compound & symmetry & case & functional & result \\
\hline
L1₁-ordered PtCu & - & neutral copper vacancy (V$_\text{Cu}$), 32-atom host supercell & DFT (PBE) & mean outward displacement of first-shell atoms from the defect site -0.021 Å; largest atomic shift in the host crystal 0.023 Å \\
diamond cubic silicon & Fd-3m & (001) face, film thickness: 5.4 Å, termination: H & DFT-LDA & ionization energy 5.45 eV \\